formula	theory	initial-state Ti-C bond length for the ligand that is lost [Å]	total Wiberg-Mayer bond index to the leaving ligand	relaxed force constant of the breaking bond [N/m]	net charge on the dissociating ligand in the undissociated reactant from Bader analysis [e]	vertical bond dissociation energy, electronic energy only [kJ mol⁻¹]
gas-phase reaction Ti(iBu)(OMe)3 → Ti(OMe)3 + iBu	PBE0-D3(BJ)	2.091	0.84	181	-0.45	287
gas-phase reaction TiPh(NMe2)3 → Ti(NMe2)3 + Ph	PBE0-D3(BJ)	2.120	0.72	182	-0.58	358
gas-phase reaction Ti(CH2SiMe3)(NMe2)3 → Ti(NMe2)3 + CH2SiMe3	PBE0-D3(BJ)	2.110	0.74	167	-0.56	350
gas-phase reaction Ti(nPr)Cl3 → TiCl3 + nPr	PBE0-D3(BJ)	2.019	0.94	208	-0.29	251